{"compound": "AsB4P3", "space_group": "P-43m, cubic", "method": "AM05", "remark": "doubtful", "mean electronic relative permittivity": 9.512, "long-wavelength refractive index (mean over directions)": 3.084}